[DFT (r2SCAN)] BaIr8P4(110) surface (I4/m, #87), t_film = 22.0 Å: electron work function = 5.2 eV
[DFT (r2SCAN)] Cu2Pt(001) surface (I4_1/amd, #141), t_film = 22.3 Å: electron work function = 5.3 eV
[DFT (r2SCAN)] NiRu2Sc3Sn3, (10-10) surface slab, ~13 Å thick, indexed on the ordered crystal's axes, outermost Sc replaced by Lu: electron work function = 3.7 eV
[DFT (LDA)] SeTeZr, two-dimensional (2D) nanosheet (remark: doubtful): electron work function = 5.2 eV